* 2D NbOCl2 (monolayer, NbOI2 prototype), at +2% strain along the halogen-bridged axis with the other axis held, relaxed from a polar start: LDA (remark: not checked against measurements) lattice constant along the metal-oxygen chain axis 3.821 Å, lattice constant along the halogen-bridged axis 6.722 Å, thickness d (outermost atomic plane to outermost atomic plane) 3.83 Å, metal dimerization (long minus short metal-metal distance across the halogen bridges) 0.836 Å, 2D polarisation P_∥ parallel to the layer 75 pC/m, Z_eff per metal atom over its polar displacement 10.7 e
* 2D NbOBr2 (monolayer, NbOI2 prototype), at +1% biaxial strain, relaxed from a polar start: r²SCAN (remark: not checked against measurements) lattice constant along the metal-oxygen chain axis 3.924 Å, lattice constant along the halogen-bridged axis 7.103 Å, thickness d (outermost atomic plane to outermost atomic plane) 4.18 Å, metal dimerization (long minus short metal-metal distance across the halogen bridges) 1.033 Å, 2D polarisation P_∥ parallel to the layer 172 pC/m, Z_eff per metal atom over its polar displacement 9.2 e